Q: What does PBEsol give for substitutional N on the O site (N<sub>O</sub>) (site 3 of 3) in BaRu<sub>2</sub>O<sub>8</sub> (P-1, #2) (1/24 substitution) (remark: doubtful: it relaxed to a cell whose proportions differ from the given one's by over 8%)?
A: The substitution energy is 2.34 eV.

Q: What does PBEsol give for substitutional Sn on the Mg site (Sn<sub>Mg</sub>) (site 1 of 2) in Mg<sub>3</sub>WPt<sub>12</sub> (P4/mmm, #123) (1/6 substitution) (remark: doubtful)?
A: The substitution energy is 0.42 eV.